{"formula": "Ru(chd) adsorbed on Ru(10-15) precovered with 11.8 O per nm²", "case": "1.35 nm² cell, chd: 1,3-cyclohexadiene", "xc": "optB88-vdW//rev-vdW-DF2", "remark": "the same calculation in rev-vdW-DF2 missed its lab check on clean surfaces; the layer rearranges into a higher form than its reference, and a lower one may exist; the search may have missed a lower arrangement of the layer; it binds differently on the clean surface", "shift in adsorption energy vs. the clean surface (positive if weaker) [eV]": 1.26}
{"formula": "FE o-phase ZrO₂ (Pca2_1) containing substitutional Al (12.5% of cations, filling adjacent bc cation planes in turn) and compensating O vacancies (3.12% of O sites)", "case": "stress-free, Zr28Al4O62 cell", "xc": "r2SCAN+rVV10", "remark": "the polar phase is strongly distorted", "mean displacement of the anions along the polar axis from the cubic fluorite positions [Å]": 0.183}
{"formula": "monoclinic HfO₂", "case": "(Nb_Hf + C_O) complex, charge -2, spin 1/2, on the O site with 4 Hf at a mean 2.20 Å, about C1 symmetry, nucleus: O with 2 Hf at 2.03 to 2.09 Å and 1 Nb at 2.10 Å, 2.1 Å from the atom with the most spin", "xc": "r2SCAN on HSE06 geometries", "spin density integrated over the atom's Voronoi cell [electrons]": 0.037}
{"formula": "VN", "sg": "P-6m2", "case": "Mg hopping between interstitial positions", "xc": "PBEsol on r2SCAN geometries", "remark": "not checked against measurements", "activation energy for migration in the [001] direction [eV]": 1.58, "migration barrier in all three dimensions [eV]": 1.71, "transition-state solution energy of Mg, highest saddle, vs. elemental bulk Mg [eV]": 12.02}
{"formula": "surface-hydroxylated anatase TiO₂(001) (4.7 OH_t/nm²)", "case": "surface O atom (bonded to Ti, and to Ti of the adsorbate; level with the adsorbate-free surface's top heavy atom; one of 2 alike) beside the adsorbed product of the step O-H* + O-TiBr3* → (O)2TiBr2* + HBr (earlier: TiBr4 binds at O-H and loses Br as HBr), coverage 0.78 per nm²", "xc": "HSE06 ΔSCF on r2SCAN+rVV10 geometries", "remark": "its lab check passed, but had no case like this; the real surface's full reconstruction is left out; the product may have lower forms", "O 1s core ionization energy (relative to the vacuum level of the surface with no adsorbate, calibrated using one experimental peak) [eV]": 536.06, "O 1s core-level shift with respect to the substrate line [eV]": 0.30}
{"formula": "otherwise H-covered Si(110)", "case": "band of the bend of SiH bonded to Ge and two Si (2 modes per cell) at the reacting site after the step SiH2Cl2(g) → SiH2Cl* + Cl* (at two bonded surface atoms (bare Si and bare Ge)), 1.3 nm² cell", "xc": "GGA-PBEsol", "remark": "not checked against measurements; the product may have lower forms", "IR intensity per cell with the field normal to the surface [km/mol]": 1.5}
{"formula": "NiAl", "sg": "Pm-3m", "case": "Cr_Al defect", "xc": "r²SCAN", "remark": "not checked against measurements", "heat of solution of chromium (references: bulk Cr and bulk Al) [eV]": 1.61}
{"formula": "reaction AlH(CH3)2* → AlH(CH3)* + CH3* on Al-terminated γ-TiAl(110) precovered with 8.8 Cl per nm²", "case": "1.37 nm² cell", "xc": "optB88-vdW//rev-vdW-DF2", "remark": "the same calculation in rev-vdW-DF2 missed its lab check on clean surfaces' barriers; the layer has a lower arrangement that the search missed; the surface itself rearranges; counts from the reactant's rearranged layer; the top may be too high, as its layer is in a higher form than the reactant's; the search may have missed a lower arrangement of the layer; may include a further rebuilding of the surface; the layer is metastable", "Ea,app (from the gas-phase reactant) [eV]": -0.80}
{"formula": "fluorinated monoclinic HfO2(-111), with 18.3 F per nm²", "case": "top Hf atom (originally bonded to 6 F; already out on the surface, 6.3 Å from its lattice site) carrying 1 py (py = pyridine), in a rebuilt form of the surface, 1.31 nm² cell", "xc": "r2SCAN+rVV10", "remark": "the surface has many rebuilt forms, and lower ones may exist; the surface is metastable, as it has a lower form", "Bader charge of the Hf atom [e]": 2.83, "total Bader charge on the ligands [e]": 0.19, "outward shift of the Hf atom [Å]": -1.00, "shortest Hf–surface bond length [Å]": 2.06, "number of remaining Hf–surface bonds": 4}
{"formula": "a-In-Zn-O (cation ratio In:Zn = 1:2)", "case": "Zn atom (bonded to 3 O; to 4 O without the defect; 2.46 Å from the defect) at an O vacancy (charge 0; the missing O was bonded to 5 Zn; nearest metals Zn at 1.7 Å, Zn at 1.8 Å, Zn at 2.0 Å, Zn at 2.1 Å and Zn at 2.5 Å)", "xc": "LAK on r2SCAN geometries", "remark": "such values missed their lab check; a learned potential made the glass; it may ionize in a larger cell", "nuclear quadrupole coupling constant C_Q of ⁶⁷Zn [MHz]": 54.3}
{"formula": "Rh_n (n = 2) on an α-cristobalite SiO₂(101) slab carrying 4.9 surface NH₂ groups/nm²", "case": "lowest flat-lying form", "xc": "r2SCAN+rVV10", "remark": "may include a change of the surface itself; an atom lies within the surface; the surface is metastable, as it has a lower form", "d_min(Rh-Rh) in the cluster [Å]": 2.59, "d_min(N_surf) [Å]": 2.04, "net atomic charge summed over the cluster, Bader method [e]": -0.23, "cluster net spin magnetic moment from Hirshfeld analysis [μ_B]": 0.0, "adhesion energy relative to the free cluster frozen in its supported geometry (positive = bound) [eV]": 3.57}
{"formula": "clean Rh(111)", "case": "surface Rh atom (bonded to 9 Rh, and to Cl of the adsorbate; level with the adsorbate-free surface's top heavy atom; one of 4 alike) beside the adsorbed product of the step WCl5 → WCl4* + Cl*, coverage 1.01 per nm²", "xc": "PBEsol ΔSCF on r2SCAN+rVV10 geometries", "remark": "its lab check passed, but had no case like this; the product may have lower forms", "Rh 3d5/2 core-level binding energy (CLBE, Fermi-level reference, aligned to one measured peak) [eV]": 306.90, "Rh 3d5/2 core-level shift with respect to the substrate line [eV]": -0.32}